Compound	Space group	Functional	Result
La2PtO4	Cmce, orthorhombic	HSE06	calculated band gap Eg 1.95 eV
Cu2CoFe3(PO4)6	P1, triclinic	r2SCAN+U	(ρλ)_max (worst transport axis) 357 ×10⁻¹⁶ Ω m²; spin polarization of the current 91 %